Computed values

ωB97M-V/SMD//B3LYP-D4 run on the aqueous cleavage of the Si-O bond of Si(CH3)2(OH)-OSiH3 (a cluster model of a low-k organosilicate) by HF, 3 further explicit waters, etchant at 1 mol/L, associative path (remark: this method missed its lab check) finished: gas-phase electronic part of the Gibbs energy barrier at 25 °C = 59.1 kJ/mol, continuum solvation part of the Gibbs energy barrier at 25 °C = -24.4 kJ/mol, zero-point part of the Gibbs energy barrier at 25 °C = -0.2 kJ/mol, thermal enthalpy part of the Gibbs energy barrier at 25 °C = 1.1 kJ/mol, entropic (-TΔS) part of the Gibbs energy barrier at 25 °C = 47.1 kJ/mol
ωB97M-V/SMD//B3LYP-D4 run on the aqueous cleavage of the Si-N bond of Si(CH3)3-NHSiH3 (a cluster model of SiCN) by H3PO4, 3 further explicit waters, etchant at 1 mol/L, direct path with no adduct (remark: this method missed its lab check; ωB97M-V's Si-N barriers are far below those from measured etch rates) finished: gas-phase electronic part of the Gibbs energy barrier at 25 °C = 7.8 kJ/mol, continuum solvation part of the Gibbs energy barrier at 25 °C = -38.6 kJ/mol, zero-point part of the Gibbs energy barrier at 25 °C = 18.3 kJ/mol, thermal enthalpy part of the Gibbs energy barrier at 25 °C = -2.9 kJ/mol, entropic (-TΔS) part of the Gibbs energy barrier at 25 °C = 61.5 kJ/mol
ωB97M-V/SMD//B3LYP-D4 run on the aqueous cleavage of the Si-Si bond of Si(SiH3)2(OH)-SiH3 (a cluster model of silicon) by HF2⁻, 2 further explicit waters, etchant at 1 mol/L, associative path (remark: this method missed its lab check) finished: gas-phase electronic part of the Gibbs energy barrier at 25 °C = -56.3 kJ/mol, continuum solvation part of the Gibbs energy barrier at 25 °C = 79.6 kJ/mol, zero-point part of the Gibbs energy barrier at 25 °C = 3.0 kJ/mol, thermal enthalpy part of the Gibbs energy barrier at 25 °C = 2.3 kJ/mol, entropic (-TΔS) part of the Gibbs energy barrier at 25 °C = 44.7 kJ/mol
ωB97M-V/SMD//B3LYP-D4 run on cleavage of the Si–O bond by aqueous F⁻ in the Si(OH)₃-OSi(OH)₃ cluster model of SiO₂, 4 added explicit waters, c(etchant) = 1 mol/L, along the associative path (remark: this method missed its lab check) finished: gas-phase electronic part of the Gibbs energy barrier at 25 °C = 23.7 kJ/mol, continuum solvation part of the Gibbs energy barrier at 25 °C = 24.5 kJ/mol, zero-point part of the Gibbs energy barrier at 25 °C = 3.8 kJ/mol, thermal enthalpy part of the Gibbs energy barrier at 25 °C = -2.7 kJ/mol, entropic (-TΔS) part of the Gibbs energy barrier at 25 °C = 6.2 kJ/mol